According to r2SCAN, ThPt2 (space group #227) has a Poisson's ratio (Hill) of 0.328, a speed of sound (longitudinal, polycrystalline) of 4.019 km/s, an isotropic aggregate VS of 2.033 km/s and a Debye characteristic temperature from elastic data of 250.9 K.